First-principles data

crystal, case, theory, remark, result
a-In-Zn-O (cation ratio In:Zn = 5:1), "O atom (bonded to 3 In; 3.40 Å from the defect) at an O vacancy with one H 2.8 Å away (charge -1; as H on metal; the missing O was bonded to 2 In and 1 Zn; the metals nearest to the vacant site are In at 1.8 Å, Zn at 1.9 Å, In at 2.5 Å, Zn at 2.7 Å and In at 3.6 Å)", r2SCAN meta-GGA, "such values missed their lab check; a learned potential made the glass; it may ionize in a larger cell; metals trap two of the electrons, and in HSE06 such forms are almost never as stable as charge +1; the sign means little, as η is near 1", ¹⁷O quadrupolar coupling constant C_Q 3.22 MHz; asymmetry parameter η of the electric field gradient tensor 0.95
amorphous In-Ga-Zn oxide (In:Ga:Zn = 3:2:1), "O atom (of a hydroxyl; neighbours Ga at 1.86 Å (which has 5 O), Ga at 2.02 Å (5 O); H at 1.054 Å; 1.05 Å from the defect) at an O vacancy with two H 2.1 and 4.1 Å away (charge +2; as one H on metal and a hydroxyl; the missing O was bonded to 1 In and 2 Ga; the metals nearest to the vacant site are Ga at 2.4 Å, In at 2.5 Å, Ga at 2.6 Å, In at 3.2 Å and In at 3.3 Å)", LAK on r²SCAN geometries, "such values missed their lab check; a learned potential made the glass; the sign means little, as η is near 1", ¹⁷O quadrupolar coupling constant C_Q -3.43 MHz; asymmetry parameter η of the electric field gradient tensor 0.94
a-In-Ga-O (cation ratio In:Ga = 2:1), "O atom (bonded to 2 In and 1 Ga; to 2 In and 2 Ga without the defect; 2.80 Å from the defect) at an O vacancy (charge +2; the missing O was bonded to 3 Ga; nearest metals Ga at 2.2 Å, Ga at 2.5 Å, Ga at 2.6 Å, Ga at 2.8 Å and Ga at 3.1 Å)", HSE06 on r²SCAN geometries, such values missed their lab check; a learned potential made the glass; the structure isn't a minimum in HSE06, ¹⁷O quadrupolar coupling constant C_Q 4.09 MHz
a-Ga-Zn-O (cation ratio Ga:Zn = 5:1), "O atom (bonded to 3 Ga; 2.76 Å from the defect) at an O vacancy with one H 2.8 Å away (charge -1; as H on metal; the missing O was bonded to 3 Ga; the metals nearest to the vacant site are Ga at 1.5 Å, Ga at 1.6 Å, Ga at 2.3 Å, Ga at 2.9 Å and Ga at 3.1 Å)", LAK on r²SCAN geometries, such values missed their lab check; a learned potential made the glass; metals trap two of the electrons, ¹⁷O quadrupolar coupling constant C_Q 5.79 MHz
a-In-Zn-O (cation ratio In:Zn = 1:2), "O atom (bonded to 1 In and 3 Zn; 3.14 Å from the defect) at an O vacancy holding one H (charge +1; as H on metal; the missing O was bonded to 4 Zn; nearest metals Zn at 1.9 Å, Zn at 1.9 Å, Zn at 2.4 Å, Zn at 3.1 Å and Zn at 3.2 Å)", r2SCAN meta-GGA, such values missed their lab check; a learned potential made the glass, ¹⁷O quadrupolar coupling constant C_Q 3.22 MHz; asymmetry parameter η of the electric field gradient tensor 0.59
amorphous Ga-Zn oxide (Ga:Zn = 1:2), "O atom (bonded to 4 Zn at 1.89 to 2.10 Å), defect-free, quenched sample 6", r2SCAN meta-GGA, such values missed their lab check; a learned potential made the glass, ¹⁷O quadrupolar coupling constant C_Q 2.87 MHz; asymmetry parameter η of the electric field gradient tensor 0.51
amorphous In-Ga-Zn oxide (In:Ga:Zn = 10:1:1), "O atom (bonded to 3 In; 3.07 Å from the defect) at interstitial H (charge -1; as H on metal; nearest metals Zn at 1.9 Å, Ga at 2.0 Å, In at 2.1 Å, In at 3.1 Å and In at 3.1 Å)", LAK on r²SCAN geometries, such values missed their lab check; a learned potential made the glass; usually not the lowest form at this charge, ¹⁷O quadrupolar coupling constant C_Q 5.51 MHz
a-In-Ga-O (cation ratio In:Ga = 3:1), "O atom (bonded to 4 In at 2.07 to 2.25 Å), defect-free quenched configuration #6", HSE06 on r²SCAN geometries, such values missed their lab check; a learned potential made the glass, ¹⁷O quadrupolar coupling constant C_Q 2.95 MHz
a-In-Zn-O (cation ratio In:Zn = 1:5), "O atom (bonded to 1 In and 3 Zn; 3.64 Å from the defect) at interstitial H (charge +1; as a hydroxyl; nearest metals Zn at 2.2 Å, Zn at 2.4 Å, Zn at 2.5 Å, Zn at 2.6 Å and Zn at 3.0 Å)", HSE06 on r²SCAN geometries, such values missed their lab check; a learned potential made the glass; includes a lasting rearrangement of the glass, ¹⁷O quadrupolar coupling constant C_Q 3.00 MHz
a-Ga-Zn-O (cation ratio Ga:Zn = 2:1), "O atom (bonded to 2 Ga and 1 Zn; 3.41 Å from the defect) at an O vacancy (charge +2; the missing O was bonded to 2 Ga and 1 Zn; nearest metals Zn at 1.9 Å, Ga at 1.9 Å, Ga at 3.0 Å, Zn at 3.3 Å and Ga at 3.5 Å)", LAK on r²SCAN geometries, such values missed their lab check; a learned potential made the glass, ¹⁷O quadrupolar coupling constant C_Q 5.21 MHz
amorphous In-Ga-Zn-O (In:Ga:Zn = 2:3:1), "O atom (bonded to 2 In, 1 Ga and 1 Zn at 1.89 to 2.43 Å), defect-free quenched configuration #8", r2SCAN meta-GGA, such values missed their lab check; a learned potential made the glass, ¹⁷O quadrupolar coupling constant C_Q -1.65 MHz; asymmetry parameter η of the electric field gradient tensor 0.57
amorphous In-Ga-Zn-O (In:Ga:Zn = 1:2:1), "O atom (bonded to 1 In, 2 Ga and 1 Zn; 2.98 Å from the defect) at interstitial H (charge +1; as a hydroxyl; nearest metals Ga at 2.4 Å, Ga at 2.5 Å, Zn at 2.9 Å, In at 3.1 Å and Ga at 3.2 Å)", HSE06 on r²SCAN geometries, "such values missed their lab check; a learned potential made the glass; the sign means little, as η is near 1", ¹⁷O quadrupolar coupling constant C_Q -1.40 MHz
amorphous In-Ga-Zn-O (In:Ga:Zn = 1:4:1), "O atom (bonded to 1 In and 2 Ga; 2.89 Å from the defect) at an O vacancy holding two H (charge +2; as one H on metal and a hydroxyl; the missing O was bonded to 1 In, 1 Ga and 1 Zn; nearest metals Ga at 2.0 Å, In at 2.2 Å, Zn at 2.2 Å, Ga at 3.2 Å and Ga at 3.8 Å)", HSE06 on r²SCAN geometries, such values missed their lab check; a learned potential made the glass, ¹⁷O quadrupolar coupling constant C_Q 4.33 MHz
amorphous In-Ga-Zn-O (In:Ga:Zn = 1:3:6), "O atom (bonded to 2 Ga and 1 Zn; 2.42 Å from the defect) at interstitial H (charge -1; as H on metal; nearest metals Zn at 1.7 Å, Ga at 1.9 Å, Ga at 2.8 Å, In at 2.8 Å and Zn at 2.9 Å)", HSE06 on r²SCAN geometries, such values missed their lab check; a learned potential made the glass; usually not the lowest form at this charge, ¹⁷O quadrupolar coupling constant C_Q 3.85 MHz
a-Ga-Zn-O (cation ratio Ga:Zn = 1:1), "O atom (bonded to 2 Ga and 1 Zn; 3.97 Å from the defect) at an O vacancy (charge +2; the missing O was bonded to 3 Ga; nearest metals Ga at 1.8 Å, Ga at 1.8 Å, Ga at 2.3 Å, Zn at 3.3 Å and Zn at 3.4 Å)", LAK on r²SCAN geometries, such values missed their lab check; a learned potential made the glass; includes a lasting rearrangement of the glass, ¹⁷O quadrupolar coupling constant C_Q 4.13 MHz
a-In-Zn-O (cation ratio In:Zn = 2:1), "O atom (bonded to 2 In and 2 Zn; to 2 In and 1 Zn without the defect; 2.70 Å from the defect) at an O vacancy holding one H (charge -1; as H on metal; the missing O was bonded to 3 In; nearest metals In at 1.7 Å, In at 1.9 Å, In at 2.2 Å, In at 3.3 Å and In at 3.7 Å)", LAK on r²SCAN geometries, "such values missed their lab check; a learned potential made the glass; it may ionize in a larger cell; metals trap two of the electrons, and in HSE06 such forms are almost never as stable as charge +1", ¹⁷O quadrupolar coupling constant C_Q -2.36 MHz